Calculated properties

Er2SrS4 (Pnma, orthorhombic)
functional: DFT (r2SCAN)
Pugh's ratio B/G: 1.83
longitudinal wave velocity: 4.64 km/s
shear sound velocity: 2.61 km/s
mean acoustic wave velocity: 2.90 km/s
Debye temperature: 299 K
minimum lattice contribution to the thermal conductivity: 0.66 W m⁻¹ K⁻¹

CuPtRhZr (Pmmm, orthorhombic)
functional: DFT (r2SCAN)
remark: metallic, and in good metals electrons carry most of the heat
Pugh's ratio B/G: 2.31
longitudinal wave velocity: 5.09 km/s
shear sound velocity: 2.67 km/s
mean acoustic wave velocity: 2.98 km/s
Debye temperature: 359 K
minimum lattice contribution to the thermal conductivity: 0.95 W m⁻¹ K⁻¹

ZrSrSiO5 (C2/c, monoclinic)
functional: DFT (r2SCAN)
Pugh's ratio B/G: 2.13
longitudinal wave velocity: 6.62 km/s
shear sound velocity: 3.56 km/s
mean acoustic wave velocity: 3.97 km/s
Debye temperature: 497 K
minimum lattice contribution to the thermal conductivity: 1.3 W m⁻¹ K⁻¹

Cu2Fe5P6O24 (P-1, triclinic)
functional: r2SCAN+U
Pugh's ratio B/G: 1.98
longitudinal wave velocity: 7.14 km/s
shear sound velocity: 3.92 km/s
mean acoustic wave velocity: 4.37 km/s
Debye temperature: 584 K
minimum lattice contribution to the thermal conductivity: 1.7 W m⁻¹ K⁻¹